Calculated properties

We ran LAK ΔSCF on r2SCAN geometries on a Zn atom (neighbours O at 1.85, 1.89 and 1.95 Å; nearest metal Zn at 2.57 Å; 2.62 Å from the defect) at an O vacancy (charge +2; the missing O was bonded to 1 Ga and 3 Zn; nearest metals Zn at 2.1 Å, Ga at 2.3 Å, Zn at 2.5 Å, Zn at 2.6 Å and Zn at 3.1 Å) in amorphous phase of In-Ga-Zn-O with 1:3:6 cation stoichiometry (remark: not checked against measurements; a learned potential made the glass; includes a lasting rearrangement of the glass; without the cell's charged background, about 0.2 eV higher per unit of positive charge) and found that its Zn 2p core-level shift (CLS) from the mean Zn binding energy in the pristine film is 0.54 eV.

We ran PBEsol ΔSCF on r2SCAN geometries on O_i in IGZO in P2/m (Ga and Zn ordered in rows, charge -2, atom: Zn with 6 O at 2.01 to 2.38 Å, 2.1 Å from the defect) (remark: such values missed their lab check, which had only other elements) and found that its Zn 2p core-level shift relative to the perfect crystal is -0.92 eV.

We ran r2SCAN ΔSCF on a Zn atom (neighbours O at 1.94, 2.01, 2.06 and 2.13 Å; H at 1.91 Å; nearest metal Zn at 2.99 Å; 1.91 Å from the defect) at interstitial H (charge -1; as H on metal; nearest metals Zn at 1.9 Å, In at 1.9 Å, In at 2.1 Å, In at 3.2 Å and In at 3.3 Å) in amorphous In-Ga-Zn oxide (In:Ga:Zn = 2:2:1) (remark: not checked against measurements; a learned potential made the glass; usually not the lowest form at this charge; without the cell's charged background, about 0.2 eV higher per unit of positive charge) and found that its Zn 2p core-level shift (CLS) from the mean Zn binding energy in the pristine film is -0.35 eV.

We ran HSE06 ΔSCF on r2SCAN geometries on a Zn atom (neighbours O at 1.87, 1.96, 2.05 and 2.17 Å; nearest metal Zn at 2.96 Å) in amorphous indium-zinc oxide (1:1 In:Zn) (defect-free, melt-quenched sample 4) (remark: not checked against measurements; a learned potential made the glass) and found that its Zn 2p core-level shift (CLS) from the mean Zn binding energy in the pristine film is -0.14 eV.

We ran LAK ΔSCF on r2SCAN geometries on a Zn atom (with a share of the trapped electrons; neighbours O at 2.04, 2.05 and 2.08 Å; nearest metal Zn at 2.70 Å; 1.51 Å from the defect) at an O vacancy (charge 0; the missing O was bonded to 4 Zn; nearest metals Zn at 1.5 Å, Zn at 1.8 Å, Zn at 2.0 Å, Zn at 2.4 Å and Zn at 3.2 Å) in amorphous indium-zinc oxide (1:5 In:Zn) (remark: not checked against measurements; a learned potential made the glass) and found that its Zn 2p core-level shift (CLS) from the mean Zn binding energy in the pristine film is 0.08 eV.

When a Zn atom (bonded to 3 O at 1.95 to 2.07 Å; 2.0 Å from the defect's centre; 1.1 Å into the amorphous InGaZn4O7 from the interface) at N on O's site with added H (charge 0; 1.7 Å into the amorphous InGaZn4O7 from the interface) in a stack of a-Al2O3 on a-InGaZn4O7 is calculated with PBEsol ΔSCF on HSE06 geometries (remark: atoms' shifts narrowly missed their lab check; one small model of the interface; a lower structure may be missing), the Zn 2p chemical shift relative to the same atom in the absence of the defect is 0.25 eV, the Zn 2p initial-state shift referenced to the same atom without the defect is 0.35 eV and the final-state relaxation contribution to the Zn 2p BE shift vs. the same atom with no defect is -0.10 eV.

We ran HSE06 ΔSCF on r2SCAN geometries on a Zn atom (neighbours O at 1.98, 2.04, 2.06, 2.10 and 2.14 Å; nearest metal Zn at 2.85 Å; 2.65 Å from the defect) at interstitial H (charge +1; as a hydroxyl; nearest metals In at 2.6 Å, In at 2.6 Å, Zn at 2.7 Å, Zn at 2.8 Å and Zn at 3.0 Å) in amorphous indium-zinc oxide (2:1 In:Zn) (remark: not checked against measurements; a learned potential made the glass; includes a lasting rearrangement of the glass; without the cell's charged background, about 0.2 eV higher per unit of positive charge) and found that its Zn 2p core-level shift (CLS) from the mean Zn binding energy in the pristine film is -0.05 eV.

When a Zn atom (neighbours O at 1.89, 1.96 and 1.99 Å; H at 1.76 Å; nearest metal Zn at 2.86 Å; 1.76 Å from the defect) at an O vacancy holding one H (charge +1; as H on metal; the missing O was bonded to 1 In and 2 Zn; nearest metals Zn at 1.9 Å, In at 2.0 Å, Zn at 2.0 Å, In at 3.2 Å and Zn at 3.3 Å) in amorphous indium-zinc oxide (1:2 In:Zn) is calculated with LAK ΔSCF on r2SCAN geometries (remark: not checked against measurements; a learned potential made the glass; without the cell's charged background, about 0.2 eV higher per unit of positive charge), the Zn 2p core-level shift (CLS) from the mean Zn binding energy in the pristine film is 0.26 eV.

We ran LAK ΔSCF on r2SCAN geometries on a Zn atom (neighbours O at 1.94, 1.96 and 2.03 Å; H at 1.72 Å; nearest metal Zn at 2.67 Å; 1.72 Å from the defect) at an O vacancy holding one H (charge -1; as H on metal; the missing O was bonded to 4 Zn; nearest metals Zn at 1.4 Å, Zn at 1.6 Å, Zn at 1.8 Å, Zn at 2.2 Å and Zn at 3.6 Å) in amorphous gallium-zinc oxide (1:5 Ga:Zn) (remark: not checked against measurements; a learned potential made the glass; metals trap two of the electrons, and in HSE06 such forms are almost never as stable as charge +1; without the cell's charged background, about 0.2 eV higher per unit of positive charge) and found that its Zn 2p core-level shift (CLS) from the mean Zn binding energy in the pristine film is 0.46 eV.

When a Zn atom (neighbours O at 1.98, 1.99 and 1.99 Å; H at 1.63 Å; nearest metal Zn at 2.86 Å; 1.63 Å from the defect) at interstitial H (charge -1; as H on metal; nearest metals Zn at 1.6 Å, Zn at 1.7 Å, Zn at 2.9 Å, In at 2.9 Å and Ga at 3.0 Å) in amorphous In-Ga-Zn oxide (In:Ga:Zn = 5:1:3) is calculated with HSE06 ΔSCF on r2SCAN geometries (remark: not checked against measurements; a learned potential made the glass; usually not the lowest form at this charge; without the cell's charged background, about 0.2 eV higher per unit of positive charge), the Zn 2p core-level shift (CLS) from the mean Zn binding energy in the pristine film is -0.16 eV.

When a Zn atom (with a share of the trapped electrons; neighbours O at 1.93 and 2.03 Å; nearest metal Zn at 2.42 Å; 1.53 Å from the defect) at an O vacancy (charge 0; the missing O was bonded to 1 In and 3 Zn; nearest metals Zn at 1.5 Å, Zn at 1.7 Å, Zn at 1.8 Å, In at 2.3 Å and Zn at 3.3 Å) in amorphous phase of In-Ga-Zn-O with 1:1:4 cation stoichiometry is calculated with r2SCAN ΔSCF (remark: not checked against measurements; a learned potential made the glass), the Zn 2p core-level shift (CLS) from the mean Zn binding energy in the pristine film is 0.81 eV.

We ran HSE06 ΔSCF on a Zn atom (bonded to 4 O at 1.92 to 1.98 Å; 6.3 Å into the amorphous InGaZnO4 from the interface) in a stack of a-HfO2 on a-InGaZnO4 (remark: atoms' shifts narrowly missed their lab check; one small model of the interface) and found that its ΔEB(Zn 2p) referenced to the average line position inside the a-InGaZnO4 layer is -0.24 eV.

When Na_Zn in B4 zinc oxide (charge -1, atom: Zn with 4 O at 1.91 to 1.99 Å, 3.2 Å from the defect) is calculated with HSE06 ΔSCF on r2SCAN geometries (remark: such values missed their lab check, which had only other elements), the Zn 2p core-level shift relative to the perfect crystal is -0.55 eV.

We ran HSE06 ΔSCF on r2SCAN geometries on a Zn atom (neighbours O at 1.91, 1.97, 1.99 and 2.04 Å; nearest metal Zn at 3.06 Å; 2.42 Å from the defect) at interstitial H (charge +1; as a hydroxyl; nearest metals Ga at 2.3 Å, Zn at 2.4 Å, Ga at 2.7 Å, Zn at 2.9 Å and Ga at 3.6 Å) in amorphous phase of In-Ga-Zn-O with 1:1:2 cation stoichiometry (remark: not checked against measurements; a learned potential made the glass; without the cell's charged background, about 0.2 eV higher per unit of positive charge) and found that its Zn 2p core-level shift (CLS) from the mean Zn binding energy in the pristine film is -0.28 eV.

When a Zn atom (bonded to 4 O at 1.94 to 2.04 Å; 2.3 Å into the amorphous In3GaZn2O8 from the interface) in a stack of amorphous HfO2 on amorphous In3GaZn2O8 is calculated with r2SCAN ΔSCF on HSE06 geometries (remark: atoms' shifts narrowly missed their lab check; one small model of the interface), the ΔEB(Zn 2p) referenced to the average line position inside the a-In3GaZn2O8 layer is 0.20 eV.

When a Zn atom (neighbours O at 2.00, 2.01 and 2.02 Å; H at 1.67 Å; nearest metal Zn at 2.80 Å; 1.67 Å from the defect) at interstitial H (charge -1; as H on metal; nearest metals Zn at 1.7 Å, Zn at 1.7 Å, Zn at 2.5 Å, Zn at 2.7 Å and Zn at 2.8 Å) in amorphous indium-zinc oxide (1:3 In:Zn) is calculated with HSE06 ΔSCF on r2SCAN geometries (remark: not checked against measurements; a learned potential made the glass; usually not the lowest form at this charge; without the cell's charged background, about 0.2 eV higher per unit of positive charge), the Zn 2p core-level shift (CLS) from the mean Zn binding energy in the pristine film is -0.01 eV.

When a Zn atom (neighbours O at 1.97, 1.98, 2.00 and 2.16 Å; nearest metal Zn at 2.83 Å; 2.3 Å from the defect) at an O vacancy (charge +2; the missing O was bonded to 2 In and 2 Zn; nearest metals Zn at 2.3 Å, In at 2.5 Å, Zn at 2.6 Å, In at 3.1 Å and In at 3.3 Å) in amorphous phase of In-Ga-Zn-O with 4:2:3 cation stoichiometry is calculated with HSE06 ΔSCF on r2SCAN geometries (remark: not checked against measurements; a learned potential made the glass; without the cell's charged background, about 0.2 eV higher per unit of positive charge), the Zn 2p core-level shift (CLS) from the mean Zn binding energy in the pristine film is 0.33 eV.

We ran PBEsol ΔSCF on HSE06 geometries on a Zn atom (bonded to 3 O at 1.88 to 2.21 Å and 1 N at 1.98 Å; bonded to the added N; 0.2 Å into the amorphous In3GaZn2O8 from the interface) at an O vacancy with added NH (charge 0; 1.1 Å into the amorphous In3GaZn2O8 from the interface) in a stack of a-Al2O3 on a-In3GaZn2O8 (remark: atoms' shifts narrowly missed their lab check; one small model of the interface) and found that its Zn 2p BE shift (reference: mean peak position inside the amorphous In3GaZn2O8, defect absent) is 0.07 eV, its ΔE_init(Zn 2p) relative to the mean binding energy inside defect-free a-In3GaZn2O8 is -0.07 eV and its screening contribution to the Zn 2p binding-energy shift with respect to the average inside the a-In3GaZn2O8 without the defect is 0.14 eV.

When a Zn atom (with a share of the trapped electrons; neighbours O at 1.95, 1.99 and 2.17 Å; nearest metal Zn at 2.49 Å; 1.84 Å from the defect) at an O vacancy (charge 0; the missing O was bonded to 4 Zn; nearest metals Zn at 1.5 Å, Zn at 1.5 Å, Zn at 1.8 Å, Ga at 2.9 Å and Zn at 3.0 Å) in amorphous gallium-zinc oxide (1:2 Ga:Zn) is calculated with HSE06 ΔSCF on r2SCAN geometries (remark: not checked against measurements; a learned potential made the glass), the Zn 2p core-level shift (CLS) from the mean Zn binding energy in the pristine film is -0.42 eV.

We ran HSE06 ΔSCF on r2SCAN geometries on a Zn atom (neighbours O at 1.85, 1.90 and 1.93 Å; nearest metal Ga at 3.11 Å; 2.38 Å from the defect) at interstitial H (charge +1; as a hydroxyl; nearest metals Zn at 2.4 Å, Ga at 2.4 Å, In at 2.7 Å, Zn at 3.1 Å and In at 3.1 Å) in amorphous In-Ga-Zn oxide (In:Ga:Zn = 1:3:2) (remark: not checked against measurements; a learned potential made the glass; without the cell's charged background, about 0.2 eV higher per unit of positive charge) and found that its Zn 2p core-level shift (CLS) from the mean Zn binding energy in the pristine film is 0.93 eV.

We ran HSE06 ΔSCF on r2SCAN geometries on a Zn atom (neighbours O at 1.88, 1.89 and 1.90 Å; nearest metal Ga at 2.91 Å; 2.22 Å from the defect) at an O vacancy (charge +2; the missing O was bonded to 2 In and 2 Zn; nearest metals Zn at 2.2 Å, Zn at 2.4 Å, In at 2.5 Å, In at 2.7 Å and Ga at 2.9 Å) in amorphous In-Ga-Zn oxide (In:Ga:Zn = 2:1:1) (remark: not checked against measurements; a learned potential made the glass; includes a lasting rearrangement of the glass; without the cell's charged background, about 0.2 eV higher per unit of positive charge) and found that its Zn 2p core-level shift (CLS) from the mean Zn binding energy in the pristine film is 0.53 eV.

We ran LAK ΔSCF on r2SCAN geometries on a Zn atom (neighbours O at 1.88, 1.96 and 1.97 Å; H at 1.68 Å; nearest metal Zn at 2.88 Å; 1.68 Å from the defect) at an O vacancy holding two H (charge 0; as two H on metals; the missing O was bonded to 3 In; nearest metals In at 2.0 Å, In at 2.2 Å, In at 2.5 Å, Zn at 2.6 Å and In at 3.6 Å) in amorphous In-Ga-Zn oxide (In:Ga:Zn = 3:1:1) (remark: not checked against measurements; a learned potential made the glass) and found that its Zn 2p core-level shift (CLS) from the mean Zn binding energy in the pristine film is -0.26 eV.

We ran LAK ΔSCF on r2SCAN geometries on a Zn atom (neighbours O at 1.90, 1.90 and 1.94 Å; nearest metal Zn at 2.97 Å; 2.58 Å from the defect) at an O vacancy (charge +2; the missing O was bonded to 2 Ga and 1 Zn; nearest metals Zn at 2.6 Å, Ga at 2.9 Å, Ga at 3.0 Å, Ga at 3.1 Å and Ga at 3.2 Å) in amorphous gallium-zinc oxide (2:1 Ga:Zn) (remark: not checked against measurements; a learned potential made the glass; without the cell's charged background, about 0.2 eV higher per unit of positive charge) and found that its Zn 2p core-level shift (CLS) from the mean Zn binding energy in the pristine film is 0.48 eV.